## monoclinic Ca₃MgMo₄O₁₆ (space group #5)
r2SCAN meta-GGA results
enthalpy of mixing ΔH_mix from the P2/c end members MgMoO₄ and CaMoO₄: 39.98 meV/atom